DFT results

Within G0W0@r2SCAN (with r2SCAN's spin-orbit coupling added), rhombohedral KRbCs2Br4 in R-3m is found to have a theoretical G0W0+SOC direct band gap of 7.16 eV and a theoretical ΔEg (direct minus fundamental, SOC-corrected G0W0) of 0.00 eV.
Within G0W0@r2SCAN (with r2SCAN's spin-orbit coupling added), monoclinic Zn2SeCl2 in C2 is found to have a theoretical G0W0+SOC direct band gap of 4.19 eV and a theoretical ΔEg (direct minus fundamental, SOC-corrected G0W0) of 0.00 eV.
monoclinic In2Sr3As4 in C2/c was studied in G0W0@r2SCAN (with r2SCAN's spin-orbit coupling added), where its theoretical G0W0+SOC direct band gap equals 1.45 eV and its theoretical ΔEg (direct minus fundamental, SOC-corrected G0W0) equals 0.00 eV.
monoclinic AuRbBr4 in P2_1/c was studied in G0W0@r2SCAN (with r2SCAN's spin-orbit coupling added), where its theoretical G0W0+SOC direct band gap equals 3.27 eV and its theoretical ΔEg (direct minus fundamental, SOC-corrected G0W0) equals 0.03 eV.